Q: What does r2SCAN give for Co2SiGe (Cm)?
A: The cell length a is 11.18 Å, the b lattice parameter is 3.680 Å, the lattice parameter c is 4.830 Å, the ρ is 7.436 g/cm³, the average nearest-neighbor distance ⟨dNN⟩ is 2.337 Å and the β (conventional cell) is 100.8 °.

Q: What does mTASK give for Ga2SeSTe (Cc) (+4.5% shear strain between [010] and [001])?
A: The orientationally averaged effective hole mass (harmonic average) is 0.660 m₀ and the median of the optical transition energies is 6.687 eV.

Task: estimate the r2SCAN result for Sc4Pt3Zn (P4/mmm).
Answer: atomic volume 17.9 Å3/atom

Task: estimate the r²SCAN+rVV10 result for C4H8N10O8 (P-1) (at 3 GPa).
Answer: orientationally averaged effective hole mass (harmonic average) 3.667 m₀

Q: What does HSE06+D3(BJ) give for Ca6SO2Br6 (P-31m) (at the lattice parameters of Ca6SO2Cl6)?
A: The C13 is 40.51 GPa, the C33 is 93.72 GPa, the C44 is 27.70 GPa and the Poisson's ratio (Voigt–Reuss–Hill average) is 0.297.

Task: estimate the PBEsol result for TiO2 (P63/mmc).
Answer: effective mass of electrons 0.99 m₀
In the lab, TiO2 (anatase, I41/amd) shows an electron mass of 1 m_e (single crystal).

Q: What does PET-OMat-S (machine-learned potential) give for Ta2CrCo (P4/mmm)?
A: The atomic volume is 14.5 Å3/atom.

Task: estimate the HSE06 result for Li2CdSnS4 (I-42m).
Answer: effective mass of electrons 0.26 m₀